Crystal, Symmetry, System, Method, Remark, Result
amorphous gallium-zinc oxide (1:1 Ga:Zn), -, "Zn atom (bonded to 4 O; 3.04 Å from the defect) at an O vacancy with one H 2.2 Å away (charge -1; as H on metal; the missing O was bonded to 2 Ga and 2 Zn; the metals nearest to the vacant site are Ga at 1.4 Å, Ga at 1.6 Å, Zn at 2.1 Å, Zn at 2.6 Å and Zn at 2.7 Å)", r2SCAN, "not checked against measurements; a learned potential made the glass; metals trap two of the electrons; without the cell's charged background, about 0.2 eV higher per unit of positive charge; with the core hole its sign may differ", initial-state Zn 1s binding-energy shift (relative to its element's mean in the defect-free film) -0.09 eV; initial-state Zn 1s binding-energy shift (relative to the same atom without the defect) 0.24 eV
"amorphous multicomponent oxide with In, Ga and Zn cations in a mole ratio of 4:1:1", -, "O atom (bonded to 4 In at 2.13 to 2.35 Å), defect-free, quenched sample 5", LAK on r²SCAN geometries, "such values missed their lab check; a learned potential made the glass; the sign means little, as η is near 1", quadrupole coupling C_Q of ¹⁷O 2.54 MHz
hydroxylated monoclinic ZrO2(-111) surface (4.5 bridging OH/nm²), -, "I atom (bonded to Si, and to Zr of the surface; accepting 2 H bonds from O) of intact adsorbed SiH2I2, coverage 0.75 per nm²", HSE06 ΔSCF on r²SCAN+rVV10 geometries, "not checked against measurements; at best metastable, as a reacted form is lower; a bond of the surface opens", core-level I 3d5/2 binding-energy shift (relative to I bonded to Si in gaseous SiH2I2) -3.04 eV
Pd2Si, P-62m, "Ge on Pd's site, the lowest of the inequivalent sites", RPBE on r²SCAN geometries, not checked against measurements, solution energy (against bulk Ge and bulk Pd) 1.68 eV
cubic Y2O3, "Ia-3, #206", "vacancy-Si pair (V_O–Si_Y), charge -1, on the Y site with 6 O at 2.25 to 2.33 Å", r2SCAN, such values missed their lab check, "initial-state O 1s binding-energy shift from the perfect crystal (one atom 2.2 Å from the defect's centre) 0.62 eV; initial-state O 1s binding-energy shift from the perfect crystal (one atom 2.3 Å from the defect's centre) 0.59 eV; initial-state O 1s binding-energy shift from the perfect crystal (mean over 2 atoms 2.9 Å from the defect's centre) -0.77 eV; initial-state O 1s binding-energy shift from the perfect crystal (one atom 3.5 Å from the defect's centre) -0.18 eV; initial-state O 1s binding-energy shift from the perfect crystal (one atom 3.6 Å from the defect's centre, the lower in value of 2 sorts there) -1.05 eV; initial-state O 1s binding-energy shift from the perfect crystal (one atom 3.6 Å from the defect's centre, the higher in value of 2 sorts there) -0.04 eV"
decomposition of surface-bound CH3CH2I to surface-bound CH2CH2I and H on Mo(110) with 1.8 coadsorbed CH2CHCHCH2 per nm², -, 1.12 nm² cell, optB88-vdW//rev-vdW-DF2, the same calculation in rev-vdW-DF2 missed its lab check on clean surfaces' barriers; the layer has a lower arrangement that the search missed; any barrier to entering the layer is left out; the saddle is mainly another motion than the bond's breaking; further bonds break past the saddle, energy of the transition state relative to the gas-phase reactant -1.13 eV
rutile GeO2, -, "Os substitutional on Ge, charge +1, spin 3/2, about D2h symmetry", PBEsol on HSE06 geometries, the ground state is unsure; not a gapped ground state in this method, net spin on all the Ge atoms 0.08 electrons; net spin on all the O atoms 1.09 electrons; net spin on all the Os atoms 1.83 electrons
α-quartz SiO2(10-10) (vicinal silanol density 7.6 nm⁻²), -, "O atom (bonded to O and Si of the surface) of adsorbed atomic O, coverage 0.76 per nm²", HSE06 ΔSCF on r²SCAN+rVV10 geometries, "not checked against measurements; at best metastable, as a reacted form is lower; a bond of the surface opens; less sure, as electrons probably drifted into a level that the hole pulls down", core-level O 1s binding-energy shift (relative to O bonded to 2 H in gaseous H2O) -0.58 eV
ordered Hf0.5Zr0.5O2, "Pc, #7", "H-Ti pair (H_i–Ti_Hf), polar orthorhombic phase, Hf and Zr in alternate (001) planes, charge -3, spin 1, about C1 symmetry, nucleus: H with 1 Hf at 1.97 Å, 1 Zr at 1.97 Å and 2 O at 2.15 to 2.17 Å, part of the defect, 2.64 Å from the atom with the most spin", r²SCAN on HSE06 geometries, -, isotropic ¹H hyperfine coupling a -1.10 MHz; axial ¹H hyperfine coupling b (A∥ = a + 2b) 3.90 MHz; net spin on the atom (in its Voronoi cell) 0.019 electrons
the gas-phase insertion WF6 + GeH2 → W(GeH2F)F5, -, -, ωB97X-D3(BJ) (ωB97X-V for some structures), -, "transition-state entropy at 298 K and 1 bar (relative to the separated reactants, singlet path, step 2 of 2) -144.5 J/(mol K); zero-point contribution to the transition-state enthalpy (relative to the separated reactants, singlet path, step 2 of 2) 13.0 kJ/mol"
an O dangling bond (backed by three Hf) with F in place of the O near the interface of amorphous HfO2 on monolayer WS2, -, 1.5 Å into the amorphous HfO2 from interface 2, HISS, one site in one model; shallow levels aren't counted, stable charge across the gap of monolayer WS2 0.00 e
"hydroxylated monoclinic HfO2(-111), with 2.3 terminal OH, 2.3 bridging OH and 2.3 H2O per nm²", -, "C atom (in C5H7O2; bonded to 3 H and C; C-C 1.49 Å) of reacted acetylacetone (enol) (split into C5H7O2 (on Hf) and H (on O)), coverage 0.76 per nm²", r²SCAN ΔSCF on r²SCAN+rVV10 geometries, not checked against measurements; other products may be lower, "core-level C 1s binding-energy shift (relative to C bonded to 3 H and C in gaseous Hacac, 1.50 Å from its heavy neighbour) -1.33 eV; initial-state part of the C 1s shift (relative to C bonded to 3 H and C in gaseous Hacac, 1.50 Å from its heavy neighbour) -0.16 eV; final-state (screening) part of the C 1s shift (relative to C bonded to 3 H and C in gaseous Hacac, 1.50 Å from its heavy neighbour) -1.17 eV"
WSi2, "I4/mmm, #139", "Bi diffusing by the vacancy mechanism, on Si's site, paired with a vacancy of Si", r2SCAN, not checked against measurements; activation energies built on it missed their lab check, migration barrier (within the (001) plane) 1.19 eV; upper bound on the migration barrier (in all three dimensions) 2.19 eV; top of the highest hop in which the guest moves (above the lowest guest-vacancy pair) 0.59 eV
amorphous indium-zinc oxide (2:1 In:Zn), -, "O atom (bonded to 2 In and 2 Zn; 3.70 Å from the defect) at an O vacancy holding one H (charge -1; as H on metal; the missing O was bonded to 3 In; nearest metals In at 1.7 Å, In at 2.3 Å, In at 2.5 Å, In at 3.0 Å and In at 3.0 Å)", r2SCAN, "not checked against measurements; a learned potential made the glass; the structure isn't a minimum in HSE06; it may ionize in a larger cell; metals trap two of the electrons, and in HSE06 such forms are almost never as stable as charge +1; without the cell's charged background, about 0.2 eV higher per unit of positive charge; with the core hole its sign may differ", initial-state O 1s binding-energy shift (relative to its element's mean in the defect-free film) 0.33 eV; initial-state O 1s binding-energy shift (relative to the same atom without the defect) -0.30 eV
ZnO, -, "Os substitutional on Zn, net spin 1 μB at charge +3 and 0 μB at charge +2", r²SCAN + one-dimensional multiphonon theory with HSE06 coupling, "the carrier changes its orbital on the way; from an extrapolated curve; other routes probably dominate; depends on where the coupling is taken; such values missed their lab check badly, and real capture can be far faster", direct multiphonon capture cross-section at 300 K (electron capture at charge +3) 2.2e-15 cm²
Ti2AlN, "P63/mmc, #194", "K diffusing by the vacancy mechanism, on Al's site, paired with a vacancy of Al", r2SCAN, this method missed its lab check, activation energy of diffusion at a fixed vacancy concentration 0.35 eV
chlorine substituting for oxygen in amorphous indium gallium zinc oxide (In:Ga:Zn = 3:2:1), -, "charge +1, as a chloride ion, with Cl bonded to Zn at 2.34 Å, Ga at 2.37 Å, In at 2.74 Å, In at 2.77 Å", r2SCAN, a learned potential made the glass, "highest harmonic wavenumber of the defect's atoms, with the host held 283 cm-1; Bader charge of that Cl -0.65 e"
Ru(10-10) whose terrace holds 1.1 F atoms per nm², -, "etch step *RuO2 + *F → RuO2F(g) (the Ru is an adatom, and takes F from the terrace), 0.92 nm² cell", RPBE//r²SCAN+rVV10, not checked against measurements; its electronic state is in doubt; r2SCAN+rVV10's magnetism here may be an artefact, activation barrier 0.64 eV; reverse barrier (from the adsorbed products) 0.27 eV
Ti(N(CH3)2)3Cp adsorbed on Si-terminated C54-TiSi2(111) precovered with 3.3 N(CH3)2 per nm², -, 1.82 nm² cell, r²SCAN+rVV10//rev-vdW-DF2, the same calculation in rev-vdW-DF2 missed its lab check on clean surfaces; it binds differently on the clean surface, change in adsorption energy from the clean surface (positive if weaker) 0.60 eV
a single Pd adatom on monolayer 1T-HfS2, -, -, transition-state theory on rev-vdW-DF2 with r²SCAN+rVV10's prefactor, the same calculation in r2SCAN+rVV10 missed its lab check on barriers, rate per path of hopping in the easiest direction (25 °C) 24 s⁻¹; rate per path of hopping in the easiest direction (100 °C) 4100 s⁻¹; rate per path of hopping in the easiest direction (250 °C) 1.4e+06 s⁻¹; rate per path of hopping in the easiest direction (400 °C) 3.6e+07 s⁻¹
reaction Ir(MeCp)(chd)* + O* → Ir(chd)* + cyclo[C(CH3)(O)CHCHCHCH]* on Ir(211), -, "chd: 1,3-cyclohexadiene", harmonic transition-state theory on r²SCAN+rVV10//rev-vdW-DF2, "the same calculation in rev-vdW-DF2 missed its lab check on barriers; an adsorbate's ring lies on the surface, and has nearly left its metal; the saddle is only one stage's, and another may be higher; a much lower path may exist; DFT didn't follow the whole path", "log10 of the forward rate constant in s⁻¹ (200 °C, per site at unit coverages) -31.9; log10 of the forward rate constant in s⁻¹ (300 °C, per site at unit coverages) -23.9; log10 of the forward rate constant in s⁻¹ (400 °C, per site at unit coverages) -18.3"
"amorphous multicomponent oxide with In, Ga and Zn cations in a mole ratio of 10:1:1", -, "In atom (with a share of the trapped electrons; neighbours O at 2.13, 2.14, 2.15 and 2.33 Å; nearest metal In at 2.74 Å; 4.39 Å from the defect) at interstitial H (charge -1; as a hydroxyl; nearest metals Ga at 2.4 Å, In at 2.6 Å, In at 2.7 Å, In at 2.7 Å and In at 3.2 Å)", r²SCAN ΔSCF, "not checked against measurements; a learned potential made the glass; metals trap two of the electrons, and in HSE06 such forms are almost never as stable as charge +1; includes a lasting rearrangement of the glass; without the cell's charged background, about 0.2 eV higher per unit of positive charge", core-level In 3d binding-energy shift (relative to its element's mean in the defect-free film) -0.31 eV
hexagonal La2O3, "P-3m1, #164", "Hf-Hf pair (Hf_La–Hf_La), charge +1, spin 1/2, about C1 symmetry, nucleus: Hf with 6 O at 2.10 to 2.15 Å, part of the defect, 3.96 Å from the atom with the most spin", PBEsol on HSE06 geometries, this charge is never the stable one, net spin on the atom (in its Voronoi cell) 0.005 electrons
MoSi2, -, "step along [3-31] on the (110) surface, C11b structure, unreconstructed, one layer high", LDA on rescaled PBEsol geometries, not checked against measurements; fitted to a few narrow terraces, step-step repulsion coefficient A (in an energy per length of A/w² for terraces of width w) 360 meV Å
a shorted capacitor of polar (Pca21) HfO2 (001) between Zr(0001) electrodes, -, "8 cation planes thick, hcp Zr strained to fit the film, abrupt single-domain model, polarization counted from cubic fluorite", r²SCAN+rVV10, the same calculation in HSE06 missed its lab check; the electrode is strained by up to 7.1%; an electrode reconstructed, electron barrier (interface that the polarization points away from) 1.08 eV; electron barrier (interface that the polarization points toward) 1.31 eV; hole barrier (interface that the polarization points away from) 3.89 eV; hole barrier (interface that the polarization points toward) 3.66 eV
amorphous Ga2O3 containing an Cl_i defect, -, "Fermi level at the conduction band minimum, against ½Cl2", HISS, a learned potential made the glass; not checked against measurements, standard deviation over sites of the formation energy (charge -1) 0.39 eV
"clean (010)-oriented NiSi surface (Pnma convention, b shorter than a and c)", -, "C atom (bonded to 3 H and C; one of 2 alike) of intact adsorbed AlMe2(OiPr), coverage 0.44 per nm²", r²SCAN+rVV10, "the thin slab distorts; the surface is metastable, as it has a lower form; at best metastable, as a reacted form is lower", bond length C-H 1.09 Å; bond length C-C 1.51 Å; height above the adsorbate-free surface's top heavy atom 3.1 Å
a bilayer of α-In2Se3-type In2S3 (fourfold side down) on α-In2Se3-type In2S3 (fourfold side up) in AcBbA BcCaB stacking, -, "at -4% biaxial strain, sites lettered from the bottom, anions in capitals", r²SCAN+rVV10, "not checked against measurements; a layer's own planes slip at some shifts, so it may keep its form only by symmetry", valence band maximum relative to the vacuum above (at Γ) -7.119 eV; share of the valence band maximum on layer 1 from the bottom 100 %; share of the valence band maximum on layer 2 from the bottom 0.00 %; conduction band minimum relative to the vacuum above (at Γ) -5.757 eV; share of the conduction band minimum on layer 1 from the bottom 49 %; share of the conduction band minimum on layer 2 from the bottom 51 %
Al(CH2CHCH2)Cl2/Ni2Al3(10-11) (Al-terminated), -, -, rev-vdW-DF2, this method missed its lab check, "adsorption energy (negative if bound) -2.80 eV; formation energy (against Al(s), CH4(g), HCl(g) and H2(g)) -1.55 eV"
sinoite (Si2N2O), -, "Ni substitutional on Si, charge -2, spin 1, about C1 symmetry, nucleus: Ni with 1 O at 1.88 Å and 3 N at 1.93 to 1.96 Å, part of the defect and with the most spin", DD-PBE0 on HSE06 geometries, "not checked against measurements; the sign means little, as η is near 1", quadrupole coupling eQVzz/h of ⁶¹Ni 29.9 MHz
V_O–N complex near the a-SiO2/β-Ga2O3(-201) interface, -, 1.0 Å into the β-Ga2O3 from interface 1, HSE06, one site in one model, "net spin moment (charge state +2) 1 μB; length of the N atom's shortest bond, to O (charge state +2) 1.310 Å; intrinsic atomic orbital (IAO) charge of the N atom (charge state +2) -0.26 e; largest Hirshfeld spin of one atom, on N (charge state +2) 0.54 μB"
amorphous Al2O3 between W(110) electrodes with 6.2 more O per nm², -, added W atom (bonded to 5 O at 1.88 to 2.53 Å and 1 W at 2.69 Å; 2.4 Å into the amorphous Al2O3 from the electrode's outer plane) at W on Al's site (2.4 Å into the amorphous Al2O3 from the electrode's outer plane) in a stack, r2SCAN, "one small model of the interface; the stack has a lower, rebuilt form; includes a wider rearrangement of the stack", Bader charge of W (ground state) 1.95 e; gain of electrons on the atom with a core hole (in the bands within about 1 eV of the Fermi level) 0.54